Simulation summary

| Compound | Space group | System | expt. | Theory | Remark | Result |
|---|---|---|---|---|---|---|
| CaTa3O6 | Immm | - | - | r2SCAN, from the optical spectrum | - | intraband plasma frequency 1.92 eV |
| MgNi4O8 | R-3m | - | - | r2SCAN+U | - | total magnetic moment per atom 0.00 μB/atom |
| PtRh3Y3LaSbTe3 | Amm2, #38 | temperature: 300 | - | r2SCAN | - | c-axis lattice thermal conductivity at 300 K from the Boltzmann transport equation with r2SCAN 1.65 W/m·K |
| OsRuW | Ama2, #40 | - | - | r2SCAN | - | heat of formation 0.06 eV/atom |
| stolzite (WPbO4) | - | - | - | r2SCAN | - | LTC in the direction of easiest heat flow at 300 K from the phonon Boltzmann equation at the r2SCAN level 1.48 W/m·K |
| MgO | - | - | bulk modulus = 160 GPa (cubic) | r2SCAN, Reuss's bound at 300 K | - | r2SCAN Reuss-averaged bulk modulus at 300 K 157.8 GPa |
| Mg3TaN3F | Pm-3m | - | - | r2SCAN | - | average volume per atom 10.1 Å^3/atom |
| Be14SnTe16 | P-42m | temperature: 300 | - | Boltzmann equation in PET-MAD, on a structure that the potential relaxed and DFT didn't | - | MLIP-BTE ⟨κ_lat⟩ at 300 K 15.72 W/m·K; lattice thermal conductivity along the most conductive direction at 300 K from the Boltzmann transport equation with a machine-learned potential 18.61 W/m·K; κL along the lowest-κ direction at 300 K (MLIP, BTE) 9.94 W/m·K; ratio of maximum to minimum directional lattice thermal conductivity at 300 K from the Boltzmann transport equation with a machine learning interatomic potential 1.87; average isotopically pure lattice thermal conductivity at 300 K (BTE, machine-learning potential) 18.98 W/m·K; average phonon linewidth as a percentage of frequency at 300 K from a BTE calculation with a machine learning potential (MLP) 0.40 % |
| GeSi2O6 | P3_2, #145 | - | - | HSE06 | - | calculated minimum vertical gap between the valence and conduction bands 6.57 eV |
| BeB2 | P6_3mc, #186 | - | - | anisotropic Eliashberg theory in r2SCAN | - | anisotropic Eliashberg Tc (r2SCAN) 2.7 K |
| Al2Ir | Fm-3m, #225 | - | - | rev-vdW-DF2 | - | heat of formation -0.72 eV/atom |
| Pt6TaHf2 | P4/mmm, #123 | - | - | Meep, on r2SCAN | - | WGP ER (λ = 365 nm) 38.1 dB; wire grid polarizer transmission (365 nm) 65 % |
| Heusler InPd2Er | - | - | - | r2SCAN+rVV10 | 4f moments left out | total magnetic moment per atom 0.00 μB/atom |
| BiTl3O3 | R3m, #160 | - | - | rev-vdW-DF2 | - | heat of formation -0.81 eV/atom |
| MgHg4S5 | I-4m2 | - | - | r2SCAN+rVV10 | - | average volume per atom 24.9 Å^3/atom |
| Ge3Ir2S3 | R-3 | - | - | r2SCAN+rVV10 | - | rigidity modulus 87 GPa; Young's modulus 214 GPa |
| Sn3PbAs4 | Cmmm, #65 | - | - | r2SCAN | - | ρ_calc 7.35 g/cm^3; crystal binding energy relative to isolated atoms 3.06 eV/atom; DOS(EF) 0.31 per eV per atom |
| IrY6O12 | R-3, #148 | - | - | Boltzmann equation in r2SCAN | without scattering by spins | max-to-min anisotropy ratio of the phonon thermal conductivity at 300 K from r²SCAN BTE calculations 1.26; minimum over directions of the lattice thermal conductivity κl at 300 K from r2SCAN Boltzmann transport 5.06 W/m·K; average lattice thermal conductivity at 300 K (r2SCAN) 5.5 W/m·K |
| Al2ZnGeN4 | I-4, #82 | temperature: 600, doping: 21 | - | a constant relaxation time in r2SCAN with spin-orbit coupling | - | Seebeck coefficient at 600 K and a hole concentration of 10²¹ cm⁻³ in the constant relaxation time approximation 227 μV/K |
| Be3Nb2N4 | P-3m1 | - | - | r2SCAN | - | ρ_calc 5.76 g/cm^3; energy relative to competing phases 24 meV per atom; crystal binding energy relative to isolated atoms 6.06 eV/atom; DOS(EF) 0.05 per eV per atom |
| WTaK2O6 | Fm-3m, #225 | - | - | r2SCAN | - | average volume per atom 12.4 Å^3/atom |
| CrZnTe2(102) surface | I-42d, #122 | - | - | r2SCAN | - | surface energy per unit area 0.34 J/m² |
| Al3AsS3 | Cm | (010) surface | - | r2SCAN | - | surface energy per unit area 0.60 J/m² |
| Hf8Ca3Ba5O24 | Pmm2, #25 | temperature: 300 | - | Boltzmann equation in PET-MAD, on a structure that the potential relaxed and DFT didn't | - | coherence (tunnelling) conductivity normalised to total κL at 300 K (BTE, MLIP force constants) 43.25 %; τ_4ph⁻¹/τ_tot⁻¹ for heat-carrying phonons at T = 300 K (machine-learned potential, Boltzmann equation) 8.7 %; phonon MFP at 50% of cumulative κL at 300 K from the Boltzmann transport equation with an MLIP 5.5 nm; κ_lat (a axis, 300 K, MLIP-BTE) 2.00 W/m·K; κph,b (300 K, MLIP + BTE) 1.87 W/m·K; MLIP-based BTE lattice thermal conductivity along c at 300 K 2.10 W/m·K |
| Ni6CoMn | Fm-3m, #225 | - | - | r2SCAN | - | average volume per atom 10.9 Å^3/atom |
| HgCdTe2 | I-42d | temperature: 600, bands: hse06, carriers: holes, doping: 19 | - | r2SCAN's bands fitted to HSE06's (with spin-orbit coupling) | - | Eg used (HSE06+SOC) 0.43 eV |
| Al2MgTe4 | I-4, #82 | - | - | HSEsol | - | calculated VBM–CBM gap 2.87 eV |
| V7IrO16 | Imm2, #44 | - | - | r2SCAN | - | ρ_calc 5.54 g/cm^3; crystal binding energy relative to isolated atoms 5.97 eV/atom |
| Ti3ZrCa4Si4O20 | P-1, #2 | - | - | PBE0 | - | calculated VBM–CBM gap 5.68 eV |
| MgBaO2(11-22) surface | P3_121, #152 | - | - | r2SCAN | - | surface energy per unit area 1.07 J/m² |
| Ag3Sr6TlTe14 | P6_3/mcm, #193 | - | - | r2SCAN+rVV10 | - | total magnetic moment per atom 0.00 μB/atom |
| FeAsP | Pmn21 | temperature: 900, bands: hse06, carriers: holes, doping: 19 | - | perturbation theory (r2SCAN) | - | ε∞ used in AMSET 20.3 |